TiN(111) with a complete layer of O on the next layer's N sites and H on every third O, carrying the product of O-H* + WCl₅ → O-WCl₄* + HCl, H2 adsorbed, cell footprint 0.93 nm², gas pressure set to 10 Pa; transition-state theory on optB88-vdW//r2SCAN+rVV10 (remark: not checked against measurements; the precursor's own reaction is doubtful); log10 of the equilibrium fractional coverage by the intact molecule, ignoring reactions (250 °C): -11.5
amorphous HfO₂ with 6.7×10¹⁴ OH/cm², H2O adsorbed on a full inhibitor layer of iodoethane (bound by EtI → C2H5* + I*; 1.7 per nm²), cell footprint 1.19 nm², gas pressure set to 10 Pa; transition-state theory on r2SCAN+rVV10 (remark: this method missed its lab check on layers' densities and losses; one patch of a glass that a learned potential made); log10 of the equilibrium fractional coverage by the intact molecule, ignoring reactions (250 °C): -4.0
bare W(110), MoOCl4 adsorbed on a full inhibitor layer of aniline (bound by aniline → C6H6N* + ½ H2; 2.7 per nm²), less one molecule per cell,, 1.48 nm² cell, gas at 10 Pa; transition-state theory on optB88-vdW//r2SCAN+rVV10 (remark: not checked against measurements; with estimated vibrations); log10 of the equilibrium fractional coverage by the intact molecule, ignoring reactions (400 °C): 0.0